Formula	Space group	System	Method	Electronic density of states near the Fermi level (within about 0.2 eV) [states/eV per atom]	Energy relative to the unstrained structure [meV atom⁻¹]	Average in-plane stress (σxx + σyy)/2 (tensile > 0) [GPa]
hexagonal Sn2CGe	P63mc	(0001)-plane biaxial strain: +2%, cell clamped out of plane	DFT-LDA	0.127	9.017	3.360